Computed values

An N atom (in a molecule with no bond to the surface; bonded to 2 H and 2 C; donating 2 H bonds to O) of intact adsorbed HNMe2 on α-SiO<sub>2</sub>(0001) (quartz) with 9.7 geminal Si–OH groups per nm² (adsorbed at an areal density of 0.70/nm²) was studied in PBEsol ΔSCF on r2SCAN+rVV10 geometries (remark: not checked against measurements), where its core-level N 1s binding-energy shift (relative to N bonded to H and 2 C in gaseous HNMe2) equals 1.78 eV. An N atom (in C6H14NSi; bonded to 2 C and Si) of reacted SiH3(NiPr2) (split into C6H14NSi (on Ir) and 3 × H (on Ir)) on bare Ir(111) surface (adsorbed at an areal density of 0.98/nm²) was studied in r2SCAN ΔSCF on r2SCAN+rVV10 geometries (remark: not checked against measurements; other products may be lower), where its N 1s binding energy shift relative to N bonded to 2 C and Si in gas-phase SiH<sub>3</sub>(NiPr<sub>2</sub>), with the work function of the adsorbate-free surface added equals -0.14 eV, its initial-state part of the N 1s shift (relative to N bonded to 2 C and Si in gaseous SiH3(NiPr2), after adding the adsorbate-free surface's work function) equals 1.97 eV and its final-state (screening) part of the N 1s shift (relative to N bonded to 2 C and Si in gaseous SiH3(NiPr2), after adding the adsorbate-free surface's work function) equals -2.11 eV. An N atom (bonded to N and O) of intact adsorbed N2O on amorphous Al2O3 with 7.2 F per nm² (coverage 0.90 per nm²) was studied in HSE06 ΔSCF on r2SCAN+rVV10 geometries (remark: not checked against measurements; one small patch, and a learned potential made the glass; the surface is metastable, as it has a lower form; less sure, as electrons probably drifted into a level that the hole pulls down), where its core-level N 1s binding-energy shift (relative to N bonded to N and O in gaseous N2O) equals 0.37 eV. An N atom (bonded to 4 Si at 1.76 to 1.98 Å; 1.9 Å from the defect's centre; 3.5 Å into the amorphous Si3N4 from the interface) at a Si dangling bond (backed by two N and one O) (charge +1; 1.9 Å into the amorphous Si3N4 from the interface) in a stack of SiO<sub>2</sub>/Si<sub>3</sub>N<sub>4</sub> interface was studied in PBEsol ΔSCF on HSE06 geometries (remark: atoms' shifts narrowly missed their lab check; one small model of the interface), where its change in the same atom's N 1s binding energy on introducing the defect equals 1.69 eV, its contribution of initial-state effects to the nitrogen 1s XPS shift compared with the same atom without the defect equals 2.03 eV and its N 1s chemical shift due to final-state effects, relative to the same atom in the defect-free system equals -0.34 eV. Within r2SCAN ΔSCF on r2SCAN+rVV10 geometries, an N atom (bonded to 2 H, and to 2 Ru of the surface) of intact adsorbed NH2 on H/Ru(0001) (1 ML, fcc hollow) (adsorbed at an areal density of 0.99/nm²) (remark: not checked against measurements; at best metastable, as a reacted form is lower; a bond of the surface opens) is found to have a work-function-corrected N 1s binding energy shift vs. N with 3 bonded H neighbours in NH<sub>3</sub> vapour (Φ of the adsorbate-free surface added) of -2.40 eV, an initial-state N 1s binding energy shift (vs. N bound to 3 H in gaseous NH<sub>3</sub>, work function of the adsorbate-free surface added) of 2.32 eV and a screening contribution to the N 1s binding energy shift with respect to N bound to 3 H in gaseous NH<sub>3</sub>, with the work function of the adsorbate-free surface added of -4.72 eV. Within r2SCAN ΔSCF on r2SCAN+rVV10 geometries, an N atom (bonded to 3 Mo of the surface) of adsorbed atomic N on bare Mo(110) surface (adsorbed at an areal density of 0.89/nm²) (remark: not checked against measurements) is found to have a work-function-corrected N 1s binding energy shift vs. N with 3 bonded H neighbours in NH<sub>3</sub> vapour (Φ of the adsorbate-free surface added) of -4.53 eV, an initial-state N 1s binding energy shift (vs. N bound to 3 H in gaseous NH<sub>3</sub>, work function of the adsorbate-free surface added) of 1.20 eV and a screening contribution to the N 1s binding energy shift with respect to N bound to 3 H in gaseous NH<sub>3</sub>, with the work function of the adsorbate-free surface added of -5.73 eV. Within RPBE ΔSCF on r2SCAN+rVV10 geometries, an N atom (bonded to N, and to Rh of the surface) of intact adsorbed N2 on bare Rh(111) surface (adsorbed at an areal density of 1.01/nm²) (remark: not checked against measurements) is found to have a shift in the nitrogen 1s binding energy with respect to nitrogen bonded to nitrogen in gaseous N<sub>2</sub>, once the adsorbate-free surface's work function is added of -4.39 eV. A pair made of B on the Ga site and O on the N site in GaN (charge +1, atom: N with 1 B at 1.53 Å and 3 Ga at 2.03 Å, 1.5 Å from the defect) was studied in HSE06 ΔSCF on r2SCAN geometries (remark: such values missed their lab check), where its binding-energy shift of the N 1s photoemission peak from its position in the defect-free material equals 0.92 eV.